First-principles data

| compound | symmetry | case | functional | result |
|---|---|---|---|---|
| CuNbTe₂ | No. 186 | - | r2SCAN+rVV10 | density 7.46 g/cm³; energy above competing phases 85 meV/atom; cohesive energy 4.30 eV/atom |
| Li₄Pd | No. 87 | compare: elements | LDA | volume in LDA 14.16 Å³ per atom; formation energy in LDA -0.236 eV per atom |
| HLiNb₂O₆ | No. 1 | - | r2SCAN+rVV10 | volume 11 Å³/atom |
| Al₃FeNi₄ | No. 229 | - | PBE | density 6.46 g/cm³; energy above competing phases 39 meV/atom; cohesive energy 4.77 eV/atom; states at Fermi level 0.25 per eV per atom |